Calculated properties

## IrV8 in I4/mmm
TM results
mean atomic volume: 13.3 Å^3/atom

## NbO4Tl in Pnc2
WC results
remark: doubtful: it includes the strain energy of another functional's geometry
E_form: -1.90 eV per atom

## MgGa2O3Se in P1
SevenNet-l3i5 (machine-learned potential) results
modulus of rigidity (Hill average): 29.29 GPa
Hill-averaged Young's modulus: 77.11 GPa
isotropic Poisson ratio (VRH): 0.317
isotropic aggregate V_P: 5.040 km/s
polycrystalline shear wave velocity: 2.611 km/s
Debye temperature from elastic constants: 344.9 K

## Ru2Ni4Al3Ge3 in I4/mmm
GGA-PBEsol results
mean atomic volume: 12.4 Å^3/atom